r2SCAN+rVV10 run on monoclinic AcLa2Rb3Te6 (C2/m) finished: computed bandgap energy = 2.02 eV
r2SCAN run on monoclinic Ga6Mn (P21/m) finished: average Bader volume of Mn = 13.0 Å³, average Bader volume of Ga = 18.3 Å³
r2SCAN run on Pd7Ag4Au (P-1) finished: Pd 4d electron count per atom (filled states) = 9.4, occupied Pd 4d band center relative to the Fermi level = -2.00 eV, Ag 4d electron count per atom (filled states) = 9.8, occupied Ag 4d band center relative to the Fermi level = -4.16 eV, Au 5d electron count per atom (filled states) = 9.7, occupied Au 5d band center relative to the Fermi level = -3.93 eV
r2SCAN run on tetragonal AlGaPt2La (P4/nmm) finished: unscreened Drude plasma energy = 4.15 eV, smallest eigenvalue of the unscreened plasma frequency tensor = 2.66 eV, position of the lowest plasmon resonance = 13.51 eV, Q_LSP (−ε′/ε″) at 633 nm = 0.38, solar absorptance at zero transmittance = 38 %, daylight transmission at 10 nm thickness = 38 %
r2SCAN run on orthorhombic Rh5Mg (Cmmm) finished: L* = 89, CIE 1976 a* coordinate = 0.00, CIE 1976 b* coordinate = 1, C*_ab = 1
r2SCAN run on aragonite-type lanthanum borate finished: elastic stiffness C11 = 131 GPa, elastic stiffness C12 = 62.5 GPa, elastic stiffness C13 = 91.3 GPa, elastic stiffness C22 = 251 GPa, elastic stiffness C23 = 91.0 GPa, elastic stiffness C33 = 178 GPa
r2SCAN run on thortveitite-type magnesium pyroarsenate finished: elastic stiffness C46 = -0.6 GPa
r2SCAN run on orthorhombic Sn3Ni4Ca4 (Cmcm) finished: product of resistivity and electron mean free path along the least favourable axis = 123 ×10⁻¹⁶ Ω m²
r2SCAN+rVV10 run on triclinic C18H28N4O2S2Si (P-1) finished: average volume per atom = 9.3 Å³/atom
r2SCAN run on hexagonal Ag3MgBa (P63/mmc) finished: unscreened Drude plasma energy = 4.61 eV, smallest eigenvalue of the unscreened plasma frequency tensor = 4.36 eV, position of the lowest plasmon resonance = 7.67 eV, Q_LSP (−ε′/ε″) at 633 nm = 0.86, solar absorptance at zero transmittance = 31 %, daylight transmission at 10 nm thickness = 34 %
HSE06 run on monoclinic Zr4GeTe4 (C2/m) finished: computed band gap with SOC = 0.00 eV
r2SCAN run on monoclinic Ni2Zr3Y2 (C2/m) finished: main component V_zz of the EFG tensor at Y = -5.69 ×10²¹ V/m², asymmetry parameter of the electric field gradient at Y = 0.01, main component V_zz of the EFG tensor at Ni = 7.14 ×10²¹ V/m², asymmetry parameter of the electric field gradient at Ni = 0.43, Ni quadrupolar coupling magnitude = 28.0 MHz, max. NQR freq. (Ni) = 14.4 MHz
r2SCAN run on cubic ReZnRa2O6 (Fm-3m) finished: computed band gap with SOC = 0.00 eV
r2SCAN run on tetragonal Pd2Y2La (P4/mbm) finished: product of resistivity and electron mean free path along the least favourable axis = 19.6 ×10⁻¹⁶ Ω m²
r2SCAN run on Pt8In2Bi (P4/mmm) finished: average volume per atom = 17.4 Å³/atom
r2SCAN run on tetragonal Pd3MgSr2As4 (P-4m2) finished: width of the photon-energy range with hyperbolic dispersion = 0.00 eV, average imaginary part of the interband relative permittivity (800–2500 nm) = 28
r2SCAN run on YPdZn2 (Cmcm) finished: partial DOS of Y 4d states at E_F per eV and Y atom = 0.98, partial DOS of Pd 4d states at E_F per eV and Pd atom = 0.15, partial DOS of Zn 3d states at E_F per eV and Zn atom = 0.010
r2SCAN run on tetragonal BiPbO2At (I4mm) finished: average volume per atom = 23.4 Å³/atom
r2SCAN+rVV10 run on LaO(NO3) (Pcca) finished: elastic stiffness C44 = 32.5 GPa, elastic stiffness C55 = 35.4 GPa, elastic stiffness C66 = 41.4 GPa
r2SCAN run on MgGa6 (P4/mmm) finished: L* = 94, CIE 1976 a* coordinate = 0.00, CIE 1976 b* coordinate = -1, C*_ab = 1
r2SCAN+rVV10 run on orthorhombic HgK2Br2Cl2 (Pbam) finished: main component V_zz of the EFG tensor at K = -0.90 ×10²¹ V/m², asymmetry parameter of the electric field gradient at K = 0.00, K quadrupolar coupling magnitude = 1.31 MHz, max. NQR freq. (K) = 0.655 MHz, main component V_zz of the EFG tensor at Br = -13.7 ×10²¹ V/m², asymmetry parameter of the electric field gradient at Br = 0.41
r2SCAN run on tetragonal CuIrYSi2 (I-4m2) finished: imaginary part of the interband dielectric function at 0.5 eV = 54, imaginary part of the interband dielectric function at 0.75 eV = 50, imaginary part of the interband dielectric function at 1 eV = 42, imaginary part of the interband dielectric function at 1.25 eV = 27, imaginary part of the interband dielectric function at 1.5 eV = 16, imaginary part of the interband dielectric function at 2 eV = 11
r2SCAN run on MnCoSb (P4/nmm) finished: computed bandgap energy = 0.00 eV
r2SCAN+rVV10 run on W3MoSe4S4 (P3m1) finished: energy spacing of the two uppermost valence bands = 0.06 eV